Simulation summary

ωB97M-V//ωB97X-D3(BJ) gives gaseous MnBr(CO) (name: bromo(carbonyl)manganese) a change in cation energy upon geometry optimization from the neutral structure of -0.55 eV.
PBEsol on r2SCAN+rVV10 geometries predicts that a shorted capacitor of wurtzite GaN (0001) between O-ended RuO2(101) electrodes (8 cation planes thick, rutile RuO2 strained to fit the film, single domain) (remark: not checked against measurements; the electrode is strained by up to 5.2%; an electrode reconstructed; an interface reacted) has an out-of-plane internal field E_int in the film (positive if parallel to the polarization) of -3.9 MV/cm.
r2SCAN+rVV10 predicts that layered hexagonal (held flat) GaN with Sc on 16.7% of the cation sites (clamped to the wurtzite phase's (0001) plane at -3% biaxial strain, one quasi-random Ga40Sc8N48 cell) (remark: not checked against measurements) has a ΔE vs. wurtzite film of 604.7 meV per formula unit.
PBE0-D3(BJ)//ωB97X-D3(BJ) predicts that the gas-phase dissociative electron attachment e⁻ + V(NEtMe)3 → V(NEtMe)2 + NEtMe⁻ (remark: not checked against measurements) has a minimum energy thermochemically required for the reaction at 0 K of 2.51 eV.
PBEsol at r2SCAN's lattice predicts that the Sb–N complex (Sb_Si–N_i) in diamond cubic Si (charge 0, Cs symmetry, local vibrational mode: the highest of 3) has a harmonic mode frequency ω (64-site supercell, Brillouin zone sampled at one point) of 981 cm-1.
r2SCAN+rVV10//rev-vdW-DF2 gives the reaction Mo(CH2CHCH2)Cp(CO)2(g) + 4 N2H4(g) → Mo(s) + 8 HCN(g) + 2 CO(g) + 9 H2(g) (remark: this method missed its lab check, putting depositions too far uphill) a reaction energy from total electronic energies of 12.52 eV, a reaction free energy at 200 °C with each gas at 1 bar of 0.50 eV, a reaction free energy at 300 °C with each gas at 1 bar of -1.47 eV and a reaction free energy at 400 °C with each gas at 1 bar of -3.46 eV.
transition-state theory on HSE06-D3(BJ)//r2SCAN+rVV10 gives the reaction Hf(NEtMe)4 → HfC12H32N4(H)* (in which the surface's O-H bond parts, with what it took from the surface in brackets; Hf(NEtMe)4 = tetrakis(ethylmethylamido)hafnium) at a full inhibitor layer of bis(dimethylamino)dimethylsilane (bound by SiMe2(NMe2)2 + H* → SiC4H12N* + C2H7N; 1.7 per nm²), less one molecule per cell, on amorphous HfO2 with 6.7 OH per 100 Å² of surface (1.19 nm² cell, gas at 10 Pa) (remark: not checked against measurements; crowded by its periodic images; one patch of a glass that a learned potential made; with estimated vibrations) a log10 of the forward rate constant from the adsorbed state (s⁻¹) at 250 °C of 8.9.
rev-vdW-DF2 gives SiH2Br2 adsorbed on the Si-terminated TaSi2(10-12) surface (remark: some starts fell apart, so it may be short-lived) a shortest Si-Ta distance (adsorbate Si, surface Ta) of 2.65 Å, a shortest Si(adsorbate)–Si(surface) bond length of 2.67 Å, a shortest H-Ta distance (adsorbate H, surface Ta) of 1.90 Å, a longest Br–Si bond in the adsorbed species of 2.31 Å and a longest Si–H bond in the adsorbed species of 1.73 Å.
r2SCAN predicts that the C interstitial (C_i) in diamond-cubic Ge in Fd-3m (in its lowest form at each charge) (remark: the spin is unsure) has a (0/+) thermodynamic transition level above the valence band edge of 0.13 eV, a dε(+1/0)/dP, referenced to the VBM of -9 meV/GPa and a pressure coefficient of the (+1/0) transition level relative to the conduction band, as depth below the CBM of 55 meV/GPa.
PBEsol on HSE06 geometries gives the Mg–vacancy complex (Mg_In–V_In) in bixbyite In2O3 (charge 0, spin 1, on the In site with 6 O at a mean 2.18 Å and the In site with 6 O at a mean 2.19 Å, about C1 symmetry, nucleus: In with 5 O at 2.08 to 2.18 Å, 3.62 Å from the atom with the most spin) (remark: the isotropic part lacks core polarization) an A_iso(¹¹⁵In) of -6.21 MHz and an axial hyperfine parameter b for indium-115 (with A∥ = a + 2b) of 1.00 MHz.
r2SCAN gives a Ga atom (bonded to 5 O; to 4 O without the defect; 3.27 Å from the defect) at an O vacancy holding one H (charge -1; as H on metal; the missing O was bonded to 2 In and 1 Zn; nearest metals Ga at 1.1 Å, Zn at 1.8 Å, Zn at 2.0 Å, In at 3.3 Å and Zn at 3.4 Å) in In-Ga-Zn oxide (amorphous, 3:1:1 metal atomic ratio) (remark: such values missed their lab check; a learned potential made the glass; it may ionize in a larger cell; metals trap two of the electrons, and in HSE06 such forms are almost never as stable as charge +1) a NQCC C_Q for Ga-71 of 24.7 MHz and an asymmetry η_Q of the quadrupole coupling tensor of 0.09.
HSE06 predicts that the H interstitial (H_i) in 3C-GaP (in its lowest form at each charge) (remark: not checked against measurements) has a min eig(P_ij), elastic dipole tensor, q = -1, E_F − E_VBM = 0 (positive for expansion) of -0.2 eV, a middle of the three eigenvalues of the elastic dipole P, charge state q = -1, Fermi level pinned at the VBM, P > 0 for expansion of 1.9 eV and a most positive principal value of the elastic dipole tensor for charge state -1, Fermi level pinned at the VBM (positive for an expansive defect) of 1.9 eV.
r2SCAN+rVV10 on rev-vdW-DF2 geometries predicts that an ordered monolayer of the phosphonic acid C12H27O3P (R-PO(OH)2 → RPO3* + H2, R = dodecyl) on bare Ru(0001) (3.97 molecules per nm², 1 per cell) (remark: not checked against measurements) has a monolayer formation energy per molecule from the uncoated substrate and the vapor (negative values favorable) of -3.08 eV and a φ (uncoated substrate) of 5.17 eV.
LDA gives wurtzite AlN with Sc on 4.17% of the cation sites (stress-free, one quasi-random Al46Sc2N48 cell, single domain) a piezoelectric charge coefficient (d33) of 7.1 pm/V, a piezoelectric charge coefficient (d31) of -2.9 pm/V, a piezoelectric charge coefficient (d15) of -3.2 pm/V and a piezoelectric strain coefficient d33,f of a laterally clamped film, along c of 5.09 pm/V.
binary-encounter-Bethe (BEB) theory on Hartree-Fock orbitals with an ωB97M-V threshold predicts that gaseous SiMe3(NHSiMe3) (name: hexamethyldisilazane (HMDS)) (remark: not checked against measurements) has a total electron-impact ionization cross section at 70 eV of 25.7 Å², a total electron-impact ionization cross section at 100 eV of 24.9 Å², a total electron-impact ionization cross section at 200 eV of 19.4 Å², a total electron-impact ionization cross section at 500 eV of 11.2 Å² and a total electron-impact ionization cross section at 1000 eV of 6.77 Å².
PBEsol ΔSCF on r2SCAN+rVV10 geometries predicts that an F atom (bonded to Si of the surface; level with the adsorbate-free surface's top heavy atom) of reacted F2 (split into 2 × F (on Si)) on surface of dried amorphous SiO2, with exposed Si atoms under strain and 1.4 free OH per square nanometre (coverage 0.69 per nm²) (remark: not checked against measurements; one small patch, and a learned potential made the glass; the surface is metastable, as it has a lower form; other products may be lower) has a F 1s binding energy shift relative to F bonded to F in gas-phase F2 of -4.58 eV.